Simulation summary

At the LAK on r2SCAN geometries level, a Zn atom (bonded to 4 O; 2.49 Å from the defect) at interstitial H (charge +1; as a hydroxyl; nearest metals Zn at 2.5 Å, Zn at 2.5 Å, Zn at 2.5 Å, In at 2.7 Å and In at 2.8 Å) in amorphous In-Zn oxide (In:Zn = 1:1) (remark: such values missed their lab check; a learned potential made the glass; includes a lasting rearrangement of the glass) shows a ⁶⁷Zn NMR quadrupolar coupling parameter C_Q of 13.8 MHz. According to r2SCAN+rVV10, I-covered Ir(100) at a coverage of 10.2 I atoms/nm², starting from the clean surface (simulation cell with a 1.18 nm² cross-section parallel to the surface) (remark: a rebuilt layer, which a real surface needn't reach; from a provisional projection) has a mean I-Ir ICOHP for added iodine bonded to 1 Ir of -2.57 eV and an average I–Ir ICOBI of added I atoms coordinated to 1 Ir of 0.53. At the DFT (r2SCAN) level, a Zn atom (bonded to 4 O; 3.46 Å from the defect) at interstitial H (charge -1; as a hydroxyl; nearest metals Zn at 2.2 Å, Zn at 2.5 Å, Zn at 2.6 Å, In at 2.8 Å and In at 2.9 Å) in amorphous ternary oxide containing indium and zinc in a mole ratio of 1 to 2 (remark: not checked against measurements; a learned potential made the glass; it may ionize in a larger cell; metals trap two of the electrons, and in HSE06 such forms are almost never as stable as charge +1; without the cell's charged background, about 0.2 eV higher per unit of positive charge; with the core hole its sign may differ) shows an initial-state Zn 1s core-level binding energy shift relative to the Zn average in the defect-free film of -0.05 eV and an initial-state zinc 1s core-electron binding energy minus that of the same atom without the defect of 0.13 eV. According to DFT (r2SCAN), an O atom (bonded to 4 Zn; 3.59 Å from the defect) (the higher in coupling of 2 such) at interstitial H (charge -1; as a hydroxyl; nearest metals Zn at 2.3 Å, Zn at 2.5 Å, Zn at 2.8 Å, Zn at 3.0 Å and Zn at 3.4 Å) in amorphous ternary oxide containing gallium and zinc in a mole ratio of 1 to 5 (remark: such values missed their lab check; a learned potential made the glass; metals trap two of the electrons, and in HSE06 such forms are almost never as stable as charge +1; includes a lasting rearrangement of the glass) has a ¹⁷O C_Q of 2.48 MHz and a ηQ of 0.72. At the r2SCAN+rVV10 level, the TaN/Al₀.₈₆B₀.₁₄N/TaN stack in short circuit ((0001)-oriented wurtzite film, Ta-terminated (111) electrodes) (8 cation planes thick, ordered alloy with zigzag chains of the rarer cation, rock-salt TaN strained to fit the film, single domain, at the interface that the polarization points toward) (remark: not checked against measurements; an interface reacted; the film reconstructed here) shows an interfacial N–Ta contact density (N in the film, Ta in the electrode) of 5.4 per nm², a minimum d(N–Ta) across the interface (film N, electrode Ta) of 2.11 Å, an average N(film)–Ta(electrode) contact distance of 2.14 Å, an interfacial Al–Ta contact density (Al in the film, Ta in the electrode) of 25.1 per nm², a minimum d(Al–Ta) across the interface (film Al, electrode Ta) of 2.65 Å and an average Al(film)–Ta(electrode) contact distance of 2.98 Å. According to DFT (r2SCAN), a Zn atom (neighbours O at 1.92, 2.06 and 2.28 Å; H at 1.55 Å; nearest metal Zn at 3.26 Å; 1.55 Å from the defect) at interstitial H (charge -1; as H on metal; nearest metals Zn at 1.6 Å, Ga at 2.9 Å, Zn at 3.0 Å, Zn at 3.2 Å and Ga at 3.4 Å) in amorphous ternary oxide containing gallium and zinc in a mole ratio of 1 to 2 (remark: such values missed their lab check; a learned potential made the glass; usually not the lowest form at this charge) has a ⁶⁷Zn NMR quadrupolar coupling parameter C_Q of -36.7 MHz and a ηQ of 0.66. At the hybrid DFT (HSE06) level, an O vacancy with added H and OH near the interface of SiO2 on Si(001) (model 3) (at a depth of 0.4 Å in amorphous SiO₂ from interface 1) (remark: one site in one model; a lower structure may be missing; its depth differs with its charge; not checked against measurements) shows a passivation reaction energy (negative if exothermic) exchanging atoms with H₂ molecules and O₂ molecules at a Fermi level at mid-gap of Si of -3.74 eV and a passivation reaction energy (negative if exothermic) from H2O (Fermi level at mid-gap of Si) of -1.13 eV. According to hybrid DFT (HSE06), a vacancy of Y next to interstitial H in cubic Y2O3 (Ia-3) (charge -1, spin 1/2, on the Y site with 6 O at a mean 2.28 Å, about C1 symmetry, nucleus: O with 3 Y at 2.19 to 2.21 Å and 1 H at 2.34 Å, 3.16 Å from the atom with the most spin) (remark: this charge is never the stable one) has an isotropic part of the ¹⁷O hyperfine tensor of -4.56 MHz, an axial component of the ¹⁷O hyperfine tensor, (A∥ − A_iso)/2 of -4.41 MHz, a CQ(¹⁷O) of -0.82 MHz, a quadrupolar asymmetry parameter ηQ of 0.13, a Voronoi spin population of the atom of 0.025 electrons and a s-orbital spin population in the atom's PAW sphere of 0.001 electrons. According to r2SCAN on HSE06 geometries, a C(O)-Sc(Hf) pair in HfZrO₄ (No. 7) (polar orthorhombic phase, Hf and Zr in alternate (001) planes, charge 0, spin 1/2, on the O site with 2 Hf and 1 Zr at a mean 2.11 Å, about C1 symmetry, nucleus: C with 1 O at 1.39 Å, 1 Hf at 2.23 Å, 1 Sc at 2.26 Å and 2 Zr at 2.36 to 2.60 Å, part of the defect and with the most spin) (remark: this charge is never the stable one) has a Voronoi spin population of the atom of 0.598 electrons. At the HSE06 ΔSCF on r2SCAN+rVV10 geometries level, a surface Hf atom (bonded to 4 F and 4 O; 2.2 Å below the adsorbate-free surface's top heavy atom) beside intact adsorbed dicobalt hexacarbonyl tert-butylacetylene on fluorinated (-111) facet of m-HfO₂ (θ_F = 18.3 nm⁻²) (at a coverage of 0.76/nm²) (remark: its lab check passed, but had no case like this; the surface is metastable, as it has a lower form; a bond of the surface opens; less sure, as electrons probably drifted into a level that the hole pulls down; less sure for a transition metal in a compound) shows a hafnium 4f7/2 core-electron binding energy shift (ΔCEBE) from the same level in the substrate of 0.98 eV. According to r2SCAN+rVV10, ferroelectric orthorhombic (Pca2_1) Hf₀.₅Zr₀.₅O₂(001) sandwiched between short-circuited Ni(001) electrodes (4 cation planes, ordered alloy film, fcc Ni strained in-plane to the film, monodomain with abrupt interfaces, P from cubic fluorite, interface where P ends (points into the electrode)) (remark: not checked against measurements) has an interfacial O–Ni contact density (O in the film, Ni in the electrode) of 9.5 per nm², a minimum d(O–Ni) across the interface (film O, electrode Ni) of 1.98 Å, an average O(film)–Ni(electrode) contact distance of 2.03 Å, an interfacial Hf–Ni contact density (Hf in the film, Ni in the electrode) of 13.3 per nm², a minimum d(Hf–Ni) across the interface (film Hf, electrode Ni) of 2.54 Å and an average Hf(film)–Ni(electrode) contact distance of 2.85 Å. At the HSE06 ΔSCF on r2SCAN geometries level, a Ga atom (with a share of the trapped electrons; neighbours O at 1.87, 1.93 and 1.95 Å; nearest metal Ga at 2.49 Å; 1.63 Å from the defect) at an O vacancy (charge 0; the missing O was bonded to 2 Ga and 2 Zn; nearest metals Ga at 1.2 Å, Ga at 1.6 Å, Zn at 2.4 Å, Zn at 2.4 Å and Zn at 3.4 Å) in amorphous ternary oxide containing gallium and zinc in a mole ratio of 1 to 1 (remark: not checked against measurements; a learned potential made the glass) shows a Ga 2p XPS binding energy shift vs. the mean over Ga atoms in the defect-free film of -0.25 eV. At the HISS level, an O vacancy near the interface of Hf₀.₅Zr₀.₅O₂/SiO₂ on Si(001) (0.6 Å into the amorphous SiO2 from interface 2, the first interface of SiO2 with Hf0.5Zr0.5O2, at a site bonded to 2 Si) (remark: one site in one model; one charge is only metastable; the carrier is trapped on other atoms nearby; not converged with the cell's size; the same calculation in HSE06 missed its lab check) shows an energy of the +1/0 charge transition level above the valence-band maximum of silicon of -1.78 eV. At the HSE06 on r2SCAN+rVV10 geometries level, antipolar orthorhombic (Pbca) ZrO2 with Tb on 6.25% of the cation sites and compensating vacancies on 1.56% of the O sites (stress-free, one quasi-random Zr30Tb2O63 cell) (remark: not checked against measurements) shows an energy difference from the polar Pca2_1 phase, E − E(Pca2_1) of -1.0 meV per formula unit. According to DFT (r2SCAN), Ca-doped antipolar orthorhombic Pbca ZrO₂ with 6.25% Ca on the cation sites and 3.12% charge-compensating O vacancies on the O sites (in-plane lattice fixed to the polar phase's (001) plane at +2% biaxial strain, most stable orientation of this phase, one Zr₃₀Ca₂O₆₂ special quasirandom structure) (remark: not checked against measurements) has a shortest axis of the pseudocubic unit cell of 4.997 Å, a median of the three pseudocubic lattice parameters of 5.203 Å and a maximum pseudocubic lattice parameter of 5.344 Å. According to hybrid DFT (HSE06), Ti(Ge) in α-quartz GeO₂ (No. 152) (charge +1, spin 1/2, about C1 symmetry, nucleus: Ge with 4 O at 1.73 to 1.76 Å, 4.22 Å from the atom with the most spin) (remark: a lower, rearranged state exists; the isotropic part lacks core polarization) has an isotropic hyperfine coupling A_iso of the ⁷³Ge nucleus of 1.62 MHz and an anisotropic ⁷³Ge hyperfine coupling constant b (A∥ = a + 2b) of -0.04 MHz. According to PBEsol ΔSCF on r2SCAN+rVV10 geometries, a C atom (in C2H7NSi; bonded to 3 H and N; one of 2 alike) of the adsorbed product of the step O-H* + O-SiH(NMe2)2* → (O)2SiH(NMe2)* + HNMe2 (earlier: SiH(NMe2)3 binds at O-H and loses NMe2 as HNMe2) on amorphous InGaZnO₄ surface with OH at an areal density of 6.9 nm⁻² (at a coverage of 0.86/nm²) (remark: its lab check passed, but had no case like this; one small patch, and a learned potential made the glass; the surface is metastable, as it has a lower form; the product may have lower forms) has a C 1s core ionization energy (relative to the vacuum level of the surface with no adsorbate, calibrated using one experimental peak) of 290.38 eV. At the HSE06-D3(BJ)//r2SCAN+rVV10 with a CCSD(T) cluster correction level, the etch step (*Si)2SiF2 + Cl2(g) → (*Si)SiClF2 + *SiCl (Cl2 breaking the Si-Si back bond; once the site has reacted with 1 F2) on F/Si(100)-(2×1) with F-Si-Si-F dimers (computational cell spanning 1.18 nm² in the surface plane) (remark: not checked against measurements) shows a reactant adsorption energy (negative if bound) of -0.21 eV. According to HSE06 on r2SCAN geometries, an O atom (bonded to 3 In and 1 Zn; 3.00 Å from the defect) (the higher in coupling of 2 such) at an O vacancy (charge +2; the missing O was bonded to 1 In and 2 Zn; nearest metals In at 2.2 Å, Zn at 2.3 Å, Zn at 2.5 Å, In at 3.2 Å and In at 3.7 Å) in amorphous ternary oxide containing indium and zinc in a mole ratio of 5 to 1 (remark: such values missed their lab check; a learned potential made the glass) has a ¹⁷O C_Q of 2.04 MHz. According to hybrid DFT (HSE06), a Ca(Al)-Cl(O) pair in sapphire (Al₂O₃) (charge +2, spin 1, about C1 symmetry, nucleus: O with 4 Al at 1.87 to 2.24 Å and 1 O at 2.11 Å, with the most spin) has a p-projected spin magnetization within the atom's PAW sphere of 0.481 electrons. At the r2SCAN+rVV10 level, the band of the torsion of CH3 bonded to N (mixed with the skeletal bend at N bonded to two C and two La; one mode per cell) at the reacting site after the step SiMe3(NMe2) → SiMe3* + NMe2* on adsorbate-free hexagonal La₂O₃(0001) (cell covering 1.2 square nanometres) (remark: not checked against measurements; the product may have lower forms; less sure, as it couples to atoms that were held) shows an out-of-plane IR intensity per cell of 0.9 km/mol. At the rev-vdW-DF2 level, the band of the antisymmetric Al-N stretch of NH bonded to three Al (7 modes per cell) on AlN(10-10), with one F on each top Al and one H on each top N (cell covering 0.9 square nanometres) (remark: not checked against measurements) shows an out-of-plane IR intensity per cell of 2.6 km/mol. At the r2SCAN+rVV10 level, a bilayer of GaSe-type GaInS2 (S-In-Ga-S from the bottom) on GaSe in AbbA CbbC stacking (anion positions in capital letters, lowest plane first, strained to remove the lattice mismatch) (remark: not checked against measurements) shows a ΔE w.r.t. AbbA BaaB stacking of 3.97 meV per unit cell, a spacing of the atomic planes bounding the van der Waals gap of 3.188 Å, a potential step ΔV (upper minus lower vacuum) of 341.6 mV, an in-plane rigid-layer mode frequency of 13.4 1/cm, a layer-breathing mode (LBM) frequency for rigid layers of 24.9 1/cm and a 2D electron density lost by the bottom layer to the top layer of 1.00 ×10¹² cm⁻². At the DFT (r2SCAN) level, N on O's site in cubic Sc2O3 (Ia-3) (charge +4, C1 symmetry, atom: the defect's N, with 2 O and 4 Sc as neighbours) shows a largest principal self-force constant with all other atoms frozen of 40.1 eV/Å², a middle eigenvalue of the on-site force-constant matrix with all other atoms held fixed of 29.0 eV/Å² and a self-force constant along the softest principal axis with the rest of the lattice frozen of 2.92 eV/Å².